DFT results

Crystal	Symmetry	Case	Method	Remark	Result
orthorhombic Hf0.5Zr0.5O2 between TiN(111) electrodes with 5.6 more O per nm²	-	N atom (bonded to 5 Ti at 1.98 to 2.29 Å; 1.9 Å from the defect's centre; 0.7 Å into the electrode from the electrode's outer plane that the polarization points towards) at interstitial H (2.6 Å into the electrode from the electrode's outer plane that the polarization points towards) in a stack	r²SCAN ΔSCF	atoms' shifts narrowly missed their lab check; one small model of the interface; the oxide has a head-to-head domain wall	core-level N 1s binding-energy shift (relative to the same atom without the defect) -0.46 eV
fluorite calcium fluoride	-	Ca vacancy (V$_\text{Ca}$), charge-state-specific ground-state geometry	HSE	not checked against measurements	slope of the formation energy with tensile biaxial strain in the (001) plane (charge -2, Fermi level at the valence band top) -144 meV/%; slope of the formation energy with tensile strain under uniaxial stress along [110] (charge -2, Fermi level at the valence band top) -37 meV/%
amorphous oxide of Ga and Zn in the atomic ratio 2:1	-	O atom (bonded to 3 Ga; 1.81 Å from the defect) at interstitial H (charge +1; as a hydroxyl; nearest metals Ga at 2.4 Å, Zn at 2.5 Å, Ga at 2.7 Å, Ga at 2.8 Å and Zn at 2.8 Å)	r²SCAN	not checked against measurements; a learned potential made the glass; without the cell's charged background, about 0.2 eV higher per unit of positive charge; with the core hole its sign may differ	initial-state O 1s binding-energy shift (relative to its element's mean in the defect-free film) 0.64 eV; initial-state O 1s binding-energy shift (relative to the same atom without the defect) 0.54 eV
non-polar orthorhombic (Pbcn) HfO2 with Cd on 6.25% of the cation sites and compensating vacancies on 3.12% of the O sites	-	stress-free, one quasi-random Hf30Cd2O62 cell	r²SCAN	not checked against measurements	shortest edge of the pseudocubic cell 4.915 Å; middle edge of the pseudocubic cell 5.246 Å; longest edge of the pseudocubic cell 5.758 Å
gas-phase reaction MoOF4 + Si(OCH3)(OSiH3)3 → MoO(OSi(OSiH3)3)F3 + CH3F	-	second reactant: a molecular model of a methoxy group; surface modeled: silica	ωB97X-D3(BJ)	the new group bends back onto the metal, which a surface may not allow	Mo-O distance (new bond in the first product) 1.84 Å; Mo-O Mayer bond order (new bond in the first product) 0.98; Hirshfeld charge on the Mo in the first product 1.07 e
CrB-type HfAl	Cmcm	-	LAK	not checked against measurements	ballistic conductance per area (across the (001) plane) 0.442 ×10¹⁵ S/m²; ballistic conductance per area (across the (100) plane) 0.833 ×10¹⁵ S/m²; ballistic conductance per area (across the (010) plane) 0.410 ×10¹⁵ S/m²; ballistic conductance per area (across the (110) plane) 0.816 ×10¹⁵ S/m²; ballistic conductance per area (across the (101) plane) 0.747 ×10¹⁵ S/m²; ballistic conductance per area (across the (011) plane) 0.436 ×10¹⁵ S/m²
[Fe(C$_2$F$_3$O$_2$)(H$_2$O)$_5$]2+ in water	-	octahedral, sextet, ligand bound by 1 carboxyl O; ligand, in any protonation state: trifluoroacetate	ωB97M-V/SMD//B3LYP-D4 with 12 explicit outer waters	-	total intrinsic atomic orbital charge on the outer waters 0.70 e
rutile TiO$_2$ supercell (8 formula units) with 1 Sn substituting for Ti	-	epitaxial (101) film fully strained on RuO$_2$, P$\bar{1}$ phase	r²SCAN+rVV10	not checked against measurements; for one orientation of the dopants	effective coordination number of Sn 6; largest displacement of Sn from its ideal site 0.00 Å; largest displacement of O from its ideal site 0.12 Å
a-Si$_3$N$_4$ slab terminated by NH$_2$ (4.3 nm⁻²) and NH (4.3 nm⁻²)	-	inhibitor layer of octylphosphonic acid (bound by OctPO3H2 + NH2* → PC8H18O3* + NH3), 1.16 nm² slab cell, inhibitor loading 0.9 molecules/nm²	r²SCAN+rVV10	one patch of a glass that a learned potential made; the slab has a lower form	highest occupied level of the slab (relative to vacuum) -4.93 eV; lowest unoccupied level of the slab (relative to vacuum) -0.92 eV
In-substituted wurtzite Al$_{0.83}$Sc$_{0.17}$N (8.33% cation-site substitution)	-	zero pressure, one Al$_{36}$Sc$_8$In$_4$N$_{48}$ SQS	r²SCAN+rVV10	-	effective coordination number of Al 4.0; mean bond length of Al 1.903 Å; effective coordination number of In 4.0; mean bond length of In 2.115 Å; effective coordination number of Sc 4.0; mean bond length of Sc 2.069 Å
gas-phase exchange reaction of (TMEDA)CoCl$_2$ with AlH$_3$ yielding (TMEDA)CoHCl and AlH$_2$Cl	-	tmeda: tetramethylethylenediamine	collision-limit rate theory on ωB97M-V//ωB97X-D3(BJ)	not checked against measurements; no saddle was found, and the real rate may be far lower; the pair may be trapped as a complex	log10 of an upper bound on the reaction probability per collision (100 °C, high-pressure limit) -1.3; log10 of an upper bound on the reaction probability per collision (200 °C, high-pressure limit) -0.8; log10 of an upper bound on the reaction probability per collision (300 °C, high-pressure limit) -0.5; log10 of an upper bound on the reaction probability per collision (400 °C, high-pressure limit) -0.3
initially bare CoSi2(111), ending in a Si-Co-Si trilayer, after adsorbing 24.6 F per nm²	-	in-plane supercell area: 1.10 nm2	r²SCAN+rVV10	a rebuilt layer, which a real surface needn't reach; from a provisional projection	mean ICOHP of the intact back bonds to Co before the modification (surface Si bonded to 1 F of the added atoms) -1.79 eV; mean ICOHP of the intact back bonds to Co after the modification (surface Si bonded to 1 F of the added atoms) -1.91 eV
amorphous InGaZnO$_4$ with one O atom replaced by F	-	where the host O had bonds of 1.89, 2.07, 2.13 and 2.15 Å to Ga, Zn, In and Zn, respectively	DD-PBE0	a learned potential made the glass; not checked against measurements; one site in one model	reaction energy of filling the O vacancy (negative if favourable) (from ½F2, charge 0 when empty and +1 when filled, Fermi level at the conduction band minimum) -3.97 eV; reaction energy of filling the O vacancy (negative if favourable) (from ½F2, charge +2 when empty and +1 when filled, Fermi level at the conduction band minimum) -4.36 eV
substitutional Cu on Al sites at the NiAl(110)/O-terminated α-quartz SiO$_2$(0001) coincidence interface	-	substitutional on Al (3.3 Å from the interface plane, one solute per 1.74 nm²), 15:8 commensurate cells, misorientation 30°, SiO$_2$ strains 2.9% and 0.8%	r²SCAN	not checked against measurements; an idealized interface, with no sites tried inside the SiO2; the partner has distorted	segregation energy from a substitutional site in bulk NiAl (negative if bound) -0.03 eV
V_O near the a-HfO$_2$/a-In$_2$O$_3$ interface	-	4.2 Å from interface 2 in a-HfO$_2$, coordinated by 3 Hf	r²SCAN	one site in one model; shallow levels aren't counted; a lower structure may be missing	stable charge across the gap of amorphous In2O3 2 e
perovskite SrTiO3 with 1 Ga for Ti and 1 F for O in 8 formula units	-	lowest arrangement found, stress-free, space group Pm, pseudocubic axes a ≤ b ≤ c, single domain at 0 K and fixed strain	r²SCAN+rVV10 with PBEsol's Born charges and ε∞	this method missed its lab check; the cell is polar, so this may be a frozen ferroelectric's response; its symmetry isn't settled; omits the quantum motion that keeps real SrTiO3 non-polar	permittivity between fields of ±1 MV/cm (along b) 143; polarization induced by 1 MV/cm (along b) 12.61 μC/cm²; energy density stored at 1 MV/cm (along b) 5.02 J/cm³
a-SiO$_2$ (4.1 OH/nm²)	-	inhibitor layer of 1-hexyne (bound by BuCCH + H* → C6H11*), 1.45 nm² periodic slab model	rev-vdW-DF2//r²SCAN+rVV10	r2SCAN+rVV10 missed its lab check on layers' densities and losses; one patch of a glass that a learned potential made; the slab has a lower form; this layer may not form	reaction energy per added molecule (from 0 to 0.7 per nm²) -1.84 eV; reaction energy per added molecule (from 0.7 to 1.4 per nm²) -1.37 eV; reaction energy per added molecule (from 1.4 to 2.1 per nm²) -1.74 eV; reaction energy per added molecule (from 2.1 to 2.8 per nm²) -1.62 eV; reaction energy per added molecule (from 2.8 to 3.4 per nm²) -1.44 eV; reaction energy per added molecule (from 3.4 to 4.1 per nm²) -0.99 eV
MnP-type nickel monosilicide	Pnma	-	r²SCAN + spin-orbit coupling	not checked against measurements	product ρλ of resistivity and mean free path (constant mean free path, along a) 10.6 ×10⁻¹⁶ Ω m²; product ρλ of resistivity and mean free path (constant mean free path, along b) 13.2 ×10⁻¹⁶ Ω m²; product ρλ of resistivity and mean free path (constant mean free path, along c) 14.6 ×10⁻¹⁶ Ω m²; product ρλ of resistivity and mean free path (constant mean free path, averaged over directions) 12.6 ×10⁻¹⁶ Ω m²
CO$_2$* on Si-terminated Mo$_3$Si(110)	-	-	optB88-vdW//rev-vdW-DF2	the same calculation in rev-vdW-DF2 missed its lab check on binding energies	harmonic free energy of adsorption at 10 Pa (200 °C) 0.74 eV; harmonic free energy of adsorption at 10 Pa (300 °C) 1.00 eV; harmonic free energy of adsorption at 10 Pa (400 °C) 1.24 eV
amorphous In-Ga-Zn oxide (In:Ga:Zn = 1:1:4)	-	Zn atom (bonded to 4 O at 2.02 to 2.11 Å), defect-free, quenched sample 4	LAK on r²SCAN geometries	such values missed their lab check; a learned potential made the glass	quadrupole coupling C_Q of ⁶⁷Zn 25.4 MHz
pristine AlN (10$\bar{1}$0) facet	-	C atom (bonded to 3 H and In, and to Al of the surface; one of 2 alike) of intact adsorbed InMe3, θ = 1.08 nm⁻²	r²SCAN+rVV10	partly dissociated, with a bond stretched by over 18%; at best metastable, as a reacted form is lower	shortest bond length C-H 1.09 Å; longest bond length C-H 1.11 Å; bond length C-In 2.56 Å; bond length C-Al (to the surface) 2.07 Å; height above the adsorbate-free surface's top heavy atom 2.1 Å
noncentrosymmetric orthorhombic Pca2₁ polymorph of HfO$_2$	-	epitaxially strained to the (011) plane of the polar phase at -3% biaxial strain, in its own lowest-energy orientation	GGA-PBEsol	not checked against measurements	energy relative to the polar Pca21 film 0.0 meV per formula unit
gas-phase dissociative ionization e⁻ + ZrF(NMe2) → Zr(NMe2) + F⁺ + 2 e⁻	-	-	r²SCAN-D4//ωB97X-D3(BJ)	not checked against measurements; a ground state's spin is unsure	thermochemical threshold energy at 0 K 24.45 eV
intermetallic Sc$_2$Ni$_2$In	P4/mbm	r2SCAN-relaxed structure	LAK + Boltzmann transport with a constant relaxation time	the same calculation in r2SCAN missed its lab check on Hall coefficients for a constant mean free path; so anisotropic that a polycrystal's value can lie far from the mean	ordinary weak-field Hall coefficient at 295 K (negative if electron-like) (field along a) -0.277 ×10⁻¹⁰ m³/C; ordinary weak-field Hall coefficient at 295 K (negative if electron-like) (field along c) -20.3 ×10⁻¹⁰ m³/C; ordinary weak-field Hall coefficient at 295 K (negative if electron-like) (averaged over directions) -6.94 ×10⁻¹⁰ m³/C
zincite (zinc oxide)	-	Ag interstitial (Ag$_\text{i}$), using elemental reference phases for the atomic chemical potentials	HSE	a lower state may be missing; not checked against measurements	formation energy with Fermi level in mid gap 3.36 eV; most stable charge with Fermi level in mid gap 1 e; formation energy with Fermi level at valence band top (charge +1) 2.09 eV
aqueous cleavage of the Si-H bond of Si(OSiH3)(SiH3)2-H (a cluster model of silicon's native oxide) by F⁻	-	3 added explicit waters, c(etchant) = 1 mol/L, along the associative path	LC-ωPBE-D3(BJ)/SMD//B3LYP-D4	this method missed its lab check; no saddle was found, so a constrained structure stands in for it	Gibbs energy of the first transition state relative to the separated reactants (Si-F forms, 25 °C) 50.9 kJ/mol
gas-phase reaction Pt(iPrCp)2 → Pt(iPrCp) + iPrCp	-	-	a collision-limit estimate on ωB97M(2)//PBE0-D3(BJ)	not checked against measurements	log10 of an upper bound on the high-pressure rate constant in s⁻¹ (200 °C) -19.7; log10 of an upper bound on the high-pressure rate constant in s⁻¹ (300 °C) -12.4; log10 of an upper bound on the high-pressure rate constant in s⁻¹ (400 °C) -7.3
perovskite-type SrSnO$_3$	-	epitaxial (111) film, -2% in-plane biaxial strain, P21/c symmetry	GGA-PBEsol	not checked against measurements	lowest zone-center optical phonon (20-atom cell, no LO-TO splitting) 99 cm-1; highest zone-center optical phonon (20-atom cell, no LO-TO splitting) 739 cm-1
S substituting for Si at the coincidence interface of B20 CoSi(001) with Ru(0001)	-	one solute per 0.96 nm² of interface, lattice-matched at 5:15 surface cells with a 11.6° twist, mismatch strain of 2.5% and -1.4% taken up by Ru	GGA-PBEsol	the same calculation in r2SCAN missed its lab check; an idealized interface, with no sites tried inside the Ru; the interface was relaxed in a higher electronic state; the conductor would break within itself first	Rice-Wang change in the work of separation per solute atom (negative if embrittling) (solute on the Ru fracture surface) -0.83 eV
parallel bilayer of H-MoTe2 in AbA AbA stacking	-	0.5 GPa pressure applied perpendicular to the layers, first letter is the lowest site, anion sites in capitals	HSE06-D3(BJ) on r²SCAN+rVV10 geometries	not checked against measurements; sensitive to the layer spacing, which this method didn't relax	energy (enthalpy) relative to AbA BcB stacking 206.90 meV per unit cell
a-Al$_2$O$_3$ (7.2 OH/nm²)	-	SnCl4 adsorbed, 10 Pa gas pressure, 1.11 nm² cell	transition-state theory on ωB97M-V//r²SCAN+rVV10	not checked against measurements; one patch of a glass that a learned potential made; the slab has a lower form	log10 of the equilibrium fractional coverage by the intact molecule, ignoring reactions (250 °C) 0.0
a Si dangling bond (backed by two N and one O) near the interface of Si4O5N2 on Si(001)	-	1.9 Å into the amorphous Si4O5N2 from interface 1, total charge 0, reaction: Si-H + HCl → Si-Cl + H2	RPBE + transition-state theory with a kT/h prefactor	one path at one site in one model; not checked against measurements	log10 of the zero-point-corrected forward rate per second (at 125 °C) -9.3; log10 of the zero-point-corrected forward rate per second (at 400 °C) 0.0; log10 of the zero-point-corrected reverse rate per second (at 125 °C) -14.5; log10 of the zero-point-corrected reverse rate per second (at 400 °C) -3.1